Calculated properties

## RhMnCaP2 (#119), +0.5% uniaxial strain along [100]
PBEsol results
density of electronic states g(E) within roughly 0.2 eV on either side of the Fermi level: 0.430 states/eV per atom
strain energy: 0.278 meV/atom
uniaxial stress (tension positive): 1.193 GPa